Within PBE, C on the P site in Al₂AsGa₂N₂P in P2, #3 (substitution level 1/4) is found to have a substitutional energy of 1.51 eV. a (110)-oriented rock-salt AlN surface (slab thickness = 7.2 Å) was studied in SCAN (remark: doubtful: it includes the strain energy of another functional's geometry), where its γ_surf equals 3.62 J/m2. Within PBE, a (11-20)-oriented AlN₂Sc surface in P3m1, #156 (slab thickness = 6.7 Å) is found to have a mean nearest-neighbor separation of 1.897 Å, a vertical distance between the film's topmost and bottommost nuclei of 5.231 Å and a minimum nearest-neighbour distance of 1.821 Å. Cl on the Se site in Se₂Zr in P-3m1, #164 (biaxial ε∥ = +0.75% on (0001), doping level 1/18) was studied in LDA (remark: doubtful: it includes the strain energy of another functional's geometry), where its substitutional energy equals -1.07 eV. Within PBE, CuGePdSi₃ in R3m, #160 is found to have a V/N of 16.3 Å^3/atom. AlO₄ScZn in R3m, #160 was studied in PBEsol, where its bulk modulus B0 equals 186 GPa. Se₄SnV in C2/m, #12 was studied in PBE+D3(BJ), where its density of states within about 0.2 eV of the Fermi energy equals 0.588 states/eV per atom, its spin polarization P close to the Fermi level equals 40.76 % and its max. atomic spin moment ms equals 0.941 Bohr magnetons. As₃PSn₄ in Pm-3m, #221 was studied in PET-OMAD-S (machine-learned potential), where its bulk modulus B0 equals 74 GPa. Within PBE, a (110) film of CoGa (thickness t ≈ 12 Å) is found to have a density of states within about 0.2 eV of the Fermi energy of 0.595 states/eV per atom. Within LDA, a sheet of CuSe in Pmmn, #59 (3 monolayers) is found to have a work function φ of 4.98 eV. Ge₂Pb₂S₂SeTe₃ in Cm, #8 was studied in r2SCAN (remark: doubtful: it includes the strain energy of another functional's geometry), where its ΔEf equals -0.13 eV per atom. Within PBE, the (0001) surface of trigonal Te in P3221 (21.8 Å film) (remark: doubtful: it includes the strain energy of another functional's geometry) is found to have a γ_surf of 0.43 J/m2. GeNi₄PtSi₂Ti₄ in Pm, #6 was studied in PBE, where its V/N equals 13.9 Å^3/atom. Within r2SCAN+D3(BJ), Al2CS in P3m1 (remark: doubtful: it includes the strain energy of another functional's geometry) is found to have a ΔEf of -0.64 eV per atom. Within PBEsol, C₂Gd in I4/mmm, #139 (remark: not the ground state) is found to have a net magnetic moment μ of 2.30 μB/atom. A neutral Bi-on-Sb antisite in BiSbTe3 in P-1 (30-atom cell, from the pure elements) was studied in PBE+D3(BJ), where its formation energy equals -0.27 eV.